DFT results

DFT (PBE) predicts that a neutral vacant hafnium site (site 1 of 3) in Hf3Ti2NbN6 (Pm) (24-atom supercell) has a density of states within about 0.4 eV of the Fermi level of 0.334 states/eV per atom.

DFT (r2SCAN) gives the (11-20) surface of ScCu2N2I (P-6m2) (9.7 Å film) a density of states within about 0.2 eV of the Fermi level of 0.620 states/eV per atom.

DFT (PBEsol) gives a sheet of Nb2W2S4TeSe3 a density of states within about 0.4 eV of the Fermi level of 0.504 states/eV per atom and an energy of mixing from NbWS2Se2 and NbWS2Te2 as such sheets of 2.113 meV/atom.

vdW-DF-C09 predicts that a two-dimensional crystal of InGaSe2 (P3m1) (3 monolayers) has a calculated smallest direct gap of 0.865 eV.

DFT (PBEsol) gives a neutral S vacancy in TiS (P-6m2) (36-atom cell, Ti-rich) a defect formation energy of 1.36 eV.

DFT (PBEsol) gives a (110) film of SnSeS (about 8 Å thick ({100} on the underlying cubic axes), with O for the outermost S) an ionization energy of 5.84 eV.

MACE-MPA-0+D3(BJ) (machine-learned potential) predicts that Ca2Al7GaO14 (P1) has a volume of 12.7 Å³/atom.

DFT (r2SCAN) predicts that Ga substituting for Al (next to 6 Al and 6 V) in TiV3Al2C2 (P3m1) (1 in 8) has a lattice constant a of 2.921 Å, a lattice constant c of 13.27 Å, a mean distance from the doped site to its 12 nearest neighbours of 2.821 Å and a change in volume per atom of -0.065 %.